{"compound": "Pd9Al2Bi", "space_group": "P4/mmm", "system": "neutral Pd-on-Al antisite, 48-atom cell", "method": "r2SCAN", "density of states within about 0.4 eV of the Fermi level [states/eV per atom]": 0.622}
{"compound": "Ba2PtPdGa6", "space_group": "R-3m", "method": "HSE06", "density of states within about 0.4 eV of the Fermi level [states/eV per atom]": 0.211}